Computed values

r2SCAN+rVV10 predicts that Sn₂NbCl₈ (space group C2/m, no. 12) has an electrons per atom (filled shells, Sn 5s) of 1.9, a band centre from the valence band top (filled shells, Sn 5s) of -5.74 eV, an electrons per atom (filled shells, Sn 5p) of 1.3, an electrons per atom (filled shells, Nb 4d) of 3.5, an electrons per atom (filled shells, Cl 3p) of 5.4 and a band centre from the valence band top (filled shells, Cl 3p) of -3.83 eV.